Simulation summary

We ran LDA on the calcium beryllium nitride CaBe$_{2}$N$_{2}$ (I4/mcm, #140) (remark: doubtful: it includes the strain energy of another functional's geometry) and found that its formation energy per atom is -1.34 eV per atom.